{"compound": "calcite-type AlBO3", "space_group": "R-3c", "system": "(10-14) surface", "method": "G0W0@r²SCAN, with the vacuum from r²SCAN", "G₀W₀ ionisation potential (IP) [eV]": 10.24, "electron affinity χ at the G_0W_0 level [eV]": 0.81}